Simulation summary

HfI$_4$ adsorbed on OH-terminated amorphous HfO$_2$ (6.7 OH nm⁻²), adsorbed as the whole molecule, 0.84 per square nanometre by r2SCAN+rVV10 (remark: not checked against measurements; one small patch, and a learned potential made the glass) => E$_{slab}$+ads − E$_{slab}$ − E$_{ads}$,free -2.93 eV
gaseous SiF4(NH3), name: amminetetrafluorosilicon by binary-encounter-Bethe (BEB) theory on Hartree-Fock orbitals with an ωB97M-V threshold (remark: not checked against measurements; its ionization threshold is unsure) => electron-impact TICS at 15 eV 0.0975 Å², electron-impact TICS at 20 eV 0.727 Å², electron-impact TICS at 30 eV 3.39 Å², electron-impact TICS at 50 eV 6.43 Å², electron-impact TICS at 70 eV 7.76 Å², electron-impact TICS at 100 eV 8.39 Å²
4H-SiC, $\mathrm{O_{C}}$–$\mathrm{Vac_{Si}}$ center, ground-state configuration in each charge state by HSE06 (remark: not checked against measurements) => defect level E(+1/0) − E$_v$, hydrostatic strain with ΔV/V₀ = -1.5% 0.993 eV, defect level E(+1/0) − E$_v$, hydrostatic strain with ΔV/V₀ = +1.5% 1.054 eV, CTL (+1/0) referenced to the valence band edge, -2% in-plane biaxial strain on (001) 0.901 eV, CTL (+1/0) referenced to the valence band edge, +2% in-plane biaxial strain on (001) 0.980 eV, CTL (+1/0) from the valence band edge at -1% strain, [100] uniaxial loading, most favourable orientation 0.956 eV, CTL (+1/0) from the valence band edge at +1% strain, [100] uniaxial loading, most favourable orientation 1.001 eV
amorphous SiO2 with 4.1 OH per nm², band of the C-H stretch of CH2 bonded to C and N (the lower in wavenumber of 2 such; one mode per cell) at the reacting site before the step O-H* + O-Hf(NEtMe)3* → (O)2Hf(NEtMe)2* + HNEtMe (earlier: Hf(NEtMe)4 binds at O-H and loses NEtMe as HNEtMe), 1.5 nm² cell by PBEsol (remark: not checked against measurements; one small patch, and a learned potential made the glass) => infrared intensity I$_⊥$ (per cell, field perpendicular to the surface plane) 3.9 km/mol
gas-phase dissociative electron attachment e⁻ + SiH3(CH2tBu) → SiH2(CH2tBu)⁻ + H by r2SCAN-D4//ωB97X-D3(BJ) (remark: not checked against measurements) => 0 K thermochemical limit for the reaction 2.59 eV
In-Ga-Zn oxide (amorphous, 1:3:2 metal atomic ratio), In atom (bonded to 5 O; 3.69 Å from the defect) at interstitial H (charge -1; as H on metal; nearest metals Zn at 1.6 Å, Ga at 2.2 Å, Zn at 2.7 Å, Ga at 2.9 Å and In at 3.0 Å) by LAK on r2SCAN geometries (remark: such values missed their lab check, which had only other elements; a learned potential made the glass; usually not the lowest form at this charge) => quadrupole coupling constant C_Q of ¹¹⁵In 236 MHz
H⁺ fragment ion production via e⁻ + BHI → BI + H⁺ + 2e⁻ in the gas phase by B2GP-PLYP-D3(BJ)//ωB97X-D3(BJ) (remark: not checked against measurements) => 0 K thermochemical limit for the reaction 16.56 eV
N on O's site with added H near the interface of amorphous Al2O3 on amorphous InGaZnO4, 2.7 Å into the amorphous InGaZnO4 from interface 2 by HSE06 (remark: one site in one model; one charge is only metastable; the glass itself may hold the carrier; includes a wider rearrangement of the stack; an unsure charge correction; its depth differs with its charge; this method missed its lab check) => (+2/+1) charge transition level above the VBM of amorphous InGaZnO$_4$ 2.86 eV
bare Pd(111), reaction SiMe3(NMe2) → SiMe3* + NMe2* (dissociative adsorption), 1.05 nm² cell by rev-vdW-DF2//r2SCAN+rVV10 (remark: not checked against measurements; its electronic state is in doubt) => E$_{ads}$ of the unreacted molecule (negative = bound) -1.17 eV, reaction energy ΔE, separated reactants → product -0.65 eV, energy of reaction from isolated reactants to product, at the best site identified -1.19 eV
(2×1) Si(001) with H termination everywhere else, band of the twist of SiH2 bonded to Cl and Sn (one mode per cell) at the reacting site after the step SiH2Cl2(g) → SiH2Cl* + Cl* (at the two atoms of one dimer (bare Si and bare Sn)), supercell cross-section 2.4 nm² by PBEsol (remark: the product may have lower forms) => harm. freq. 650 cm^-1
bixbyite In$_2$O$_3$ (space group Ia-3, #206), $\mathrm{As_{In}}$, S$_6$ site of the In sublattice, net charge +2, ignoring scattering by free electrons and holes by PBEsol (partly with r2SCAN force constants) + T-matrix and Boltzmann transport (remark: the same calculation in r2SCAN missed its lab check on dopants that give free carriers; the defect's scattering is probably a little low) => critical defect concentration for a 10% drop in κ$_L$ at 300 K 1.3e+20 cm^-3
amorphous Ga-Zn oxide (Ga:Zn = 5:1), Ga atom (bonded to 5 O; to 4 O without the defect; 2.41 Å from the defect) at interstitial H (charge -1; as a hydroxyl; nearest metals Ga at 2.3 Å, Ga at 2.4 Å, Ga at 2.4 Å, Ga at 2.9 Å and Ga at 3.0 Å) by LAK on r2SCAN geometries (remark: such values missed their lab check; a learned potential made the glass; metals trap two of the electrons, and in HSE06 such forms are almost never as stable as charge +1) => ⁷¹Ga NMR quadrupolar coupling parameter C_Q 9.2 MHz
a-InGaZnO$_4$ (6.9 OH/nm²), S atom (in SH; bonded to H, and to Zn of the surface; accepting 2 H bonds from O, donating an H bond to O) of reacted H2S (split into SH (on Zn) and H (on O)), θ = 0.86 nm⁻² by r2SCAN ΔSCF on r2SCAN+rVV10 geometries (remark: not checked against measurements; one small patch, and a learned potential made the glass; the surface is metastable, as it has a lower form; other products may be lower) => S 2p3/2 BE shift from S with 2 bonded H neighbors in H$_2$S vapor -3.64 eV, initial-state contribution to the S 2p3/2 core-level shift relative to S bonded to 2 H in gas-phase H$_2$S -1.12 eV, screening term in ΔE$_B$(S 2p3/2) relative to S bound to 2 H in H$_2$S(g) -2.52 eV
HfZrO$_4$ (space group Pc, #7), $\mathrm{H_{i}}$ migration, an ordered alloy, path: the lowest for long-range travel within one plane, charge +1 by r2SCAN (remark: a rival form or path lies close; not checked against measurements) => ΔV$_m$ (> 0 if the migration barrier rises under compression) 0.6 Å^3, slope of migration energy vs. tensile biaxial strain in the (001) plane -44 meV/%, strain sensitivity of the diffusion (migration) barrier, ∂E$_m$/∂ε, uniaxial stress along [100], tension positive -21 meV/%
bare TiN(100) slab, reaction OctPO3H2 → C8H18O3P* + H* (by O-H scission, with the H going to the surface's N; OctPO3H2 = octylphosphonic acid), 1.78 nm² supercell, gas pressure 10 Pa by transition-state theory on optB88-vdW//r2SCAN+rVV10 (remark: r2SCAN+rVV10 missed its lab check on sticking probabilities; crowded by its periodic images; no saddle was found; the adsorbed molecule has all but reacted; the product can fall back, so it assumes a further step that takes 1 s) => log10(net TOF / s⁻¹) at 150 °C, without competing reactions 4.3, log10(net TOF / s⁻¹) at 250 °C, without competing reactions 4.2, log10(net TOF / s⁻¹) at 350 °C, without competing reactions 4.2, log10(net TOF / s⁻¹) at 450 °C, without competing reactions 2.5
adsorbed SiHCH$_3$ on Ru(0001) by rev-vdW-DF2 (remark: a bond is so stretched that an adsorbate may be little more than its pieces) => Bader net charge Q$_{ads}$ 0.43 e, adsorption-induced work function shift Δφ for a surface area of 1.02 nm² per adsorbate -0.54 eV, highest harmonic wavenumber of the adsorbate 3035 cm^-1
the gas-phase dissociation IrFCl3 → IrCl3 + F by PBE0-D3(BJ)//ωB97X-D3(BJ) (remark: not checked against measurements) => bond strength (BDE, 0 K) 3.16 eV
amorphous In-Ga-Zn oxide (In:Ga:Zn = 1:1:2), 18 In atoms, defect-free, quenched sample 5 by r2SCAN with semicore states (remark: such values missed their lab check, which had only other elements; a learned potential made the glass) => avg. ¹¹⁵In QCC magnitude (C_Q, all sites) 244 MHz, mean absolute value of C_Q (e²qQ/h) for ¹¹⁵In in the 11 InO5 polyhedra 261 MHz, mean absolute value of C_Q (e²qQ/h) for ¹¹⁵In in the 6 InO6 polyhedra 233 MHz
CF$_3$⁻ formation from B(CF$_3$)$_2$ by gas-phase DEA with loss of neutral B(CF$_3$) by B2GP-PLYP-D3(BJ)//ωB97X-D3(BJ) (remark: not checked against measurements) => 0 K thermochemical limit for the reaction 1.65 eV
gas-phase dissociative ionization e⁻ + SbHMe2 → SbMe2⁺ + H + 2 e⁻ by B2GP-PLYP-D3(BJ)//ωB97X-D3(BJ) (remark: not checked against measurements) => 0 K thermochemical limit for the reaction 10.20 eV
GaAs:Si (F-43m, N_Si = 8.1×10²⁰ cm⁻³, 3.7% of Ga sites), periodically doped with neutral impurities, r2SCAN cell parameters from before doping, excluding SOC by r2SCAN (remark: not checked against measurements; the sampled k-points may miss some valleys) => Fermi level relative to the conduction band minimum of the undoped host at the same electron concentration with a jellium background 0.776 eV
Hf$_6$NiSb$_2$ (space group P-62m, #189), crystal structure from r2SCAN by PBEsol => G/A (ballistic) across (0001) 0.758 ×10¹⁵ S/m², G/A (ballistic) across (10-10) 0.166 ×10¹⁵ S/m², G/A (ballistic) across (11-20) 0.165 ×10¹⁵ S/m², G/A (ballistic) across (10-11) 0.673 ×10¹⁵ S/m²
NH$_2$/NH-terminated a-Si$_3$N$_4$ (4.3 NH$_2$ nm⁻², 4.3 NH nm⁻²), Si atom (in F3Si; bonded to 3 F, and to N of the surface) of reacted SiF4 (split into F3Si (on N) and F (on Si)), θ = 0.86 nm⁻² by PBEsol ΔSCF on r2SCAN+rVV10 geometries (remark: its lab check passed, but had no case like this; one small patch, and a learned potential made the glass; the surface is metastable, as it has a lower form; other products may be lower) => Si 2p3/2 XPS peak position on a binding-energy scale zeroed at the adsorbate-free surface's vacuum level and calibrated with one measured line 107.65 eV, Si 2p3/2 core-level shift with respect to the substrate line 2.54 eV
elementary step Al(CH$_3$)$_2$Cl$_2$* → Al(CH$_3$)Cl$_2$* + CH$_3$* on NiAl(110) with mixed Al/Ni termination by r2SCAN+rVV10//rev-vdW-DF2 (remark: the same calculation in rev-vdW-DF2 missed its lab check; an earlier saddle may be higher; only an estimate, as no saddle converged) => forward activation barrier from the adsorbed reactant 0.79 eV